DFT results

formula & system & method & remark & result \\
\hline
amorphous InGaZnO4 & O atom (bonded to 1 In, 1 Ga and 1 Zn; 2.68 Å from the defect) at interstitial H (charge +1; as a hydroxyl; nearest metals Zn at 2.3 Å, Zn at 2.5 Å, In at 2.5 Å, In at 2.6 Å and In at 2.8 Å) & HSE06 on r2SCAN geometries & such values missed their lab check; a learned potential made the glass & quadrupole coupling C_Q of ¹⁷O 5.66 MHz \\
a-In–Ga–Zn–O with cation ratio In:Ga:Zn = 2:1:1 & O atom (bonded to 3 In and 1 Ga; 3.57 Å from the defect) at interstitial H (charge -1; as a hydroxyl; nearest metals Ga at 2.5 Å, Ga at 2.6 Å, In at 2.8 Å, Ga at 3.1 Å and Ga at 3.1 Å) & r2SCAN & such values missed their lab check; a learned potential made the glass; it may ionize in a larger cell; metals trap two of the electrons, and in HSE06 such forms are almost never as stable as charge +1; includes a lasting rearrangement of the glass & quadrupole coupling C_Q of ¹⁷O -3.18 MHz; field-gradient asymmetry η 0.82 \\
amorphous Ga-Zn-O with Ga:Zn = 5:1 & O atom (bonded to 2 Ga and 1 Zn; to 3 Ga and 1 Zn without the defect; 2.08 Å from the defect) at an O vacancy holding two H (charge +2; as one H on metal and a hydroxyl; the missing O was bonded to 3 Ga; nearest metals Ga at 1.8 Å, Ga at 1.9 Å, Ga at 2.2 Å, Ga at 3.4 Å and Ga at 3.7 Å) & LAK on r2SCAN geometries & such values missed their lab check; a learned potential made the glass & quadrupole coupling C_Q of ¹⁷O 5.93 MHz \\
a-In–Ga–Zn–O with cation ratio In:Ga:Zn = 1:3:6 & O atom (bonded to 1 In and 3 Zn; 3.36 Å from the defect) at an O vacancy holding one H (charge +1; as H on metal; the missing O was bonded to 2 In, 1 Ga and 1 Zn; nearest metals In at 1.8 Å, Zn at 2.2 Å, Ga at 2.2 Å, In at 2.5 Å and Zn at 3.4 Å) & HSE06 on r2SCAN geometries & such values missed their lab check; a learned potential made the glass; includes a lasting rearrangement of the glass & quadrupole coupling C_Q of ¹⁷O -1.98 MHz \\
amorphous In-Ga-Zn oxide (In:Ga:Zn = 4:2:3) & O atom (bonded to 3 In; 2.86 Å from the defect) at an O vacancy holding one H (charge +1; as H on metal; the missing O was bonded to 3 In; nearest metals In at 2.1 Å, In at 2.2 Å, In at 2.4 Å, In at 3.1 Å and In at 3.2 Å) & HSE06 on r2SCAN geometries & such values missed their lab check; a learned potential made the glass & quadrupole coupling C_Q of ¹⁷O 5.91 MHz \\
a-In–Ga–Zn–O with cation ratio In:Ga:Zn = 2:1:2 & O atom (bonded to 2 In, 1 Ga and 1 Zn; 3.20 Å from the defect) at an O vacancy (charge 0; the missing O was bonded to 2 In, 1 Ga and 1 Zn; nearest metals Zn at 1.5 Å, In at 1.9 Å, Ga at 2.5 Å, In at 2.6 Å and Zn at 3.1 Å) & r2SCAN & such values missed their lab check; a learned potential made the glass & quadrupole coupling C_Q of ¹⁷O -2.12 MHz; field-gradient asymmetry η 0.80 \\
a-In–Ga–Zn–O with cation ratio In:Ga:Zn = 1:3:2 & O atom (bonded to 2 In and 1 Ga; 2.79 Å from the defect) at an O vacancy holding two H (charge +2; as one H on metal and a hydroxyl; the missing O was bonded to 1 In, 1 Ga and 2 Zn; nearest metals Ga at 1.7 Å, Zn at 2.1 Å, Zn at 2.3 Å, In at 2.8 Å and Ga at 3.5 Å) & r2SCAN & such values missed their lab check; a learned potential made the glass & quadrupole coupling C_Q of ¹⁷O 5.37 MHz; field-gradient asymmetry η 0.20 \\
amorphous Ga$_{2}$O$_{3}$ & O atom (bonded to 3 Ga; 2.42 Å from the defect) at an O vacancy holding one H (charge -1; as H on metal; the missing O was bonded to 3 Ga; nearest metals Ga at 1.7 Å, Ga at 1.8 Å, Ga at 2.5 Å, Ga at 3.0 Å and Ga at 3.7 Å) & LAK on r2SCAN geometries & such values missed their lab check; a learned potential made the glass; metals trap two of the electrons, and in HSE06 such forms are almost never as stable as charge +1 & quadrupole coupling C_Q of ¹⁷O 5.66 MHz \\
a-In–Ga–Zn–O with cation ratio In:Ga:Zn = 2:2:1 & O atom (bonded to 2 In, 1 Ga and 1 Zn; 3.96 Å from the defect) at interstitial H (charge -1; as H on metal; nearest metals Ga at 1.7 Å, Zn at 1.8 Å, Zn at 2.7 Å, Ga at 3.0 Å and Ga at 3.1 Å) & HSE06 on r2SCAN geometries & such values missed their lab check; a learned potential made the glass; usually not the lowest form at this charge & quadrupole coupling C_Q of ¹⁷O 1.59 MHz \\